Computed values

[RPBE] rock-salt ZrN in #225, Sn substitutional on Zr (Sn_Zr) (remark: not checked against measurements): triply degenerate eigenvalue of the elastic dipole tensor (> 0 for dilatation of the crystal) = 8.0 eV
[RPBE] bcc Fe, single vacancy (Vac_Fe) (remark: this method missed its lab check): triply degenerate eigenvalue of the elastic dipole tensor (> 0 for dilatation of the crystal) = -1.7 eV
[r²SCAN] CsCl-type RuAl, Mn substitutional on Al (Mn_Al) (remark: not checked against measurements): triply degenerate eigenvalue of the elastic dipole tensor (> 0 for dilatation of the crystal) = -0.3 eV
[r²SCAN] rock-salt TiN in Fm-3m, Mo on Ti's site (remark: not checked against measurements): triply degenerate eigenvalue of the elastic dipole tensor (> 0 for dilatation of the crystal) = 2.0 eV
[DD-r2SCAN] diamond-cubic Ge in Fd-3m, As on Ge's site next to P on Ge's site, in its lowest form at each charge (remark: the pair may not be bound): principal value of the isotropic elastic dipole tensor, P, for q = +2 and E_F = E_VBM (positive = expansive) = 0.6 eV
[r²SCAN] cubic BAs in F-43m, interstitial Na, in the lowest form on its migration path (remark: not checked against measurements): principal value of the isotropic elastic dipole tensor, P, for q = +1 and E_F = E_VBM (positive = expansive) = 15.2 eV
[HSE] zinc-blende Si0.5Ge0.5, Hg substitutional on Si (Hg_Si), ordered alloy, lowest-energy configuration for each charge state (remark: not checked against measurements): principal value of the isotropic elastic dipole tensor, P, for q = -2 and E_F = E_VBM (positive = expansive) = 6.2 eV
[r²SCAN] bcc Mo, substitutional Au impurity (Au_Mo) (remark: the same calculation in PBEsol missed its lab check): triply degenerate eigenvalue of the elastic dipole tensor (> 0 for dilatation of the crystal) = 2.5 eV
[r²SCAN] c-Si, Ga interstitial (Ga_i), most stable configuration on the diffusion path (remark: this method missed its lab check): principal value of the isotropic elastic dipole tensor, P, for q = +1 and E_F = E_VBM (positive = expansive) = 8.5 eV
[GGA-PBEsol] fluorite-type NiSi2, Nb substitutional on Ni (Nb_Ni) (remark: not checked against measurements): triply degenerate eigenvalue of the elastic dipole tensor (> 0 for dilatation of the crystal) = 13.2 eV
[r²SCAN] diamond (C), substitutional Si impurity (Si_C), lowest-energy structure taken separately for each charge: principal value of the isotropic elastic dipole tensor, P, for q = 0 (positive = expansive) = 25.4 eV
[HSE] fluorite CaF2, Ca vacancy defect (Vac_Ca), lowest-energy structure taken separately for each charge (remark: not checked against measurements): principal value of the isotropic elastic dipole tensor, P, for q = -2 and E_F = E_VBM (positive = expansive) = 9.7 eV
[r²SCAN] fcc Ir in Fm-3m, Re on Ir's site (remark: the same calculation in PBEsol missed its lab check): triply degenerate eigenvalue of the elastic dipole tensor (> 0 for dilatation of the crystal) = 0.7 eV
[r²SCAN] β-NiAl, Ru substitutional on Ni (Ru_Ni) (remark: not checked against measurements): triply degenerate eigenvalue of the elastic dipole tensor (> 0 for dilatation of the crystal) = 4.1 eV
[RPBE] body-centered cubic Ta, substitutional Au impurity (Au_Ta) (remark: the same calculation in PBEsol missed its lab check): triply degenerate eigenvalue of the elastic dipole tensor (> 0 for dilatation of the crystal) = -1.8 eV
[r²SCAN] Al in Fm-3m, Ag on Al's site (remark: the same calculation in PBEsol missed its lab check): triply degenerate eigenvalue of the elastic dipole tensor (> 0 for dilatation of the crystal) = 1.0 eV
[GGA-PBEsol] body-centered cubic W, substitutional Rh impurity (Rh_W) (remark: a doubtful electronic state; this method missed its lab check): triply degenerate eigenvalue of the elastic dipole tensor (> 0 for dilatation of the crystal) = -3.2 eV
[GGA-PBEsol] rock-salt TaC in Fm-3m, vacancy of Ta (remark: not checked against measurements): triply degenerate eigenvalue of the elastic dipole tensor (> 0 for dilatation of the crystal) = -5.9 eV
[DD-r2SCAN] zinc-blende GaAs, As vacancy defect (Vac_As), lowest-energy structure taken separately for each charge: principal value of the isotropic elastic dipole tensor, P, for q = +3 and E_F = E_VBM (positive = expansive) = 11.6 eV
[RPBE] Pt in #225, substitutional Cr impurity (Cr_Pt) (remark: the same calculation in PBEsol missed its lab check): triply degenerate eigenvalue of the elastic dipole tensor (> 0 for dilatation of the crystal) = -3.3 eV
[RPBE] Cu in #225, substitutional Pt impurity (Pt_Cu) (remark: the same calculation in PBEsol missed its lab check): triply degenerate eigenvalue of the elastic dipole tensor (> 0 for dilatation of the crystal) = 3.3 eV
[HSE] zinc-blende GaP in F-43m, Ti on Ga's site, in its lowest form at each charge (remark: not checked against measurements): principal value of the isotropic elastic dipole tensor, P, for q = +1 and E_F = E_VBM (positive = expansive) = 3.0 eV
[r²SCAN] fcc Ag, substitutional Ir impurity (Ir_Ag) (remark: the same calculation in PBEsol missed its lab check): triply degenerate eigenvalue of the elastic dipole tensor (> 0 for dilatation of the crystal) = -3.0 eV
[RPBE] Ni in #225, substitutional Y impurity (Y_Ni) (remark: this method missed its lab check): triply degenerate eigenvalue of the elastic dipole tensor (> 0 for dilatation of the crystal) = 16.1 eV
[r²SCAN] fcc Au, H interstitial (H_i), most stable configuration on the diffusion path (remark: the same calculation in PBEsol missed its lab check): triply degenerate eigenvalue of the elastic dipole tensor (> 0 for dilatation of the crystal) = 4.5 eV
[DD-r2SCAN] 3C-SiC in #216, Cr substitutional on Si (Cr_Si), lowest-energy structure taken separately for each charge (remark: not checked against measurements): principal value of the isotropic elastic dipole tensor, P, for q = 0 (positive = expansive) = 4.3 eV
[r²SCAN] Rh in #225, substitutional Nb impurity (Nb_Rh) (remark: the same calculation in PBEsol missed its lab check): triply degenerate eigenvalue of the elastic dipole tensor (> 0 for dilatation of the crystal) = 6.2 eV
[GGA-PBEsol] face-centered cubic Co, substitutional Mn impurity (Mn_Co) (remark: the same calculation in RPBE missed its lab check): triply degenerate eigenvalue of the elastic dipole tensor (> 0 for dilatation of the crystal) = 2.8 eV